DFT results

formula	functional	remark	electron barrier [eV]	hole barrier [eV]
cubic Pt (110)/hexagonal Si3N4 (10-10) Schottky contact, coincidence cell 2	r2SCAN+rVV10 with HSE06 band edges	this method failed a lab check: a barrier's change between two metals on one substrate	4.40	1.39
cubic Cu (111)/tetragonal ZnCN2 (110) Schottky contact	r2SCAN+rVV10 with HSE06 band edges	this method failed a lab check: a barrier's change between two metals on one substrate	2.89	2.03
TaN (11-20) [P-6m2]/monoclinic ScAl3N4 (010) [wurtzite (11-20)] Schottky contact, coincidence cell 2	r2SCAN+rVV10 with HSE06 band edges	this method failed a lab check: a barrier's change between two metals on one substrate	2.03	3.01
hexagonal Ru (0001)/orthorhombic BaCu2S2 (001) Schottky contact	r2SCAN+rVV10 with HSE06 band edges	this method failed a lab check: a barrier's change between two metals on one substrate	1.45	0.586
MoSi2 on top of Ge (100)	r2SCAN with HSE06 band edges	-	0.685	-0.0319
cubic LaZn (100)/tetragonal ZnIn2Te4 (100) Schottky contact	r2SCAN+rVV10 with HSE06 band edges	this method failed a lab check: a barrier's change between two metals on one substrate	0.444	1.00
cubic ScS (100)/tetragonal Th2N2Te (103) Schottky contact	r2SCAN+rVV10 with HSE06 band edges	this method failed a lab check: a barrier's change between two metals on one substrate	0.444	1.60
NiAs on Ga2AsSb(110)	r2SCAN with HSE06 band edges	this method failed a lab check: a barrier's change between two contacts on one III–V crystal; this method failed a lab check: a barrier's change between two nitrides or other such compounds on Si or Ge	0.164	0.247